Calculated properties

## sapphire (Al₂O₃), pair made of a zinc-on-aluminum substitution and a silicon-on-aluminum substitution (ZnAl–SiAl), charge -1, spin 1/2, about C1 symmetry, nucleus: Al with 6 O at 1.84 to 1.97 Å, 3.37 Å from the atom with the most spin
HSE results
remark: this charge is never the stable one; the isotropic part lacks core polarization
principal ²⁷Al hyperfine coupling of smallest magnitude: 17.1 MHz
intermediate-magnitude principal value of the ²⁷Al hyperfine tensor: 17.2 MHz
principal ²⁷Al hyperfine coupling of largest magnitude: 20.4 MHz